Within r²SCAN, Nb₂SrO₆ [#123] is found to have a density of 4.97 g/cm³ and a cohesive energy of 6.61 eV/atom. Measurements on Nb2SrO6 (monoclinic, P21/c) find a density of 5.11 g/cm³ (298 K).

Within r²SCAN+rVV10, GeV2O7 [P21/c] is found to have a volume of 12.1 Å³/atom.

Zn₂Cu₂O₃ [#36] was studied in r²SCAN, where its density equals 6.02 g/cm³, its energy above competing phases equals 95 meV/atom and its cohesive energy equals 3.81 eV/atom.

A (211) slab of WIr₂O₆ [#136] was studied in r²SCAN, where its work function equals 5.82 eV.

Within r²SCAN, LuRbSb₂O₇ [#46] is found to have a volume of 13.4 Å³/atom.

W3O5 [P-3m1] was studied in r²SCAN, where its magnetic moment equals 0.00 μB/atom.

CuNiFe₂Er₄C₄ [#131] was studied in r²SCAN, where its formation energy equals -0.39 eV/atom.

AgNa₂SiO₄ [#129] was studied in r²SCAN, where its formation energy equals -1.82 eV/atom.

Tl₂PoTe₃ [#166] was studied in r²SCAN, where its volume equals 36.7 Å³/atom.

TiPb₂O₃ [#99] was studied in r²SCAN+U+rVV10, where its volume equals 16.8 Å³/atom.

Bi₂PbCaO₈ [#3] was studied in r²SCAN, where its formation energy equals -1.33 eV/atom.

Within r²SCAN+rVV10, Bi₄Al₄Sc [#10] (no spin) is found to have a formation energy of -0.17 eV/atom.

Within r²SCAN, a (100) slab of enargite-type Cu₃PSe₄ (remark: may be polar) is found to have a surface energy of 0.32 J/m2.

Within GGA-PBEsol, a (011̄2) slab of Zr₃O [#166] is found to have a surface energy of 1.86 J/m2.

ReNbBiO₆ [#14] was studied in HSE, where its volume equals 12.5 Å³/atom.

Within r²SCAN+rVV10, GaCdAsO [#3] is found to have a formation energy of -0.87 eV/atom.